First-principles data

With MACE-MPA-0 (machine-learned potential), we obtain for hexagonal U2Fe3Sn in P63/mmc, No. 194 a volume of 16.6 A^3/atom.